When a substitutional strontium impurity at the gallium site (Sr_Ga) in cubic gallium(III) arsenide (q = -1, Sr relaxed off-site, no electron–phonon scattering, defect density 1e20 cm⁻³) is calculated with r²SCAN + T-matrix and Boltzmann transport (remark: this method missed its lab check on dopants that give free carriers; the defect's scattering is probably a little low; rough, as an atom is too loosely held to be harmonic), the lattice thermal conductivity at 200 K is 21.5 W/(m K), the lattice thermal conductivity at 400 K is 13.5 W/(m K) and the lattice thermal conductivity at 600 K is 9.94 W/(m K).